Computed values

compound & symmetry & case & functional & nearest-neighbor distance of Si at the dislocation core, charge state 0 [Å] & Loewdin partial charge of the silicon atom at the dislocation core, for overall defect charge 0 [e] & core-centre distance of the minimum-energy site, charge 0 [Å] & excess Voronoi cell volume in the defect-free core at its preferred segregation site (charge state 0) [%] \\
\hline
SiC & P63mc & Si on C's site at the C core of the Frank partial of vacancy type, 4H polytype, Burgers vector 1/4[0001], line along ⟨11-20⟩, fault plane (0001), lowest core structure found, one defect per 12.3 Å of line & r²SCAN & 1.86 & 0.55 & 0.3 & -14.0 \\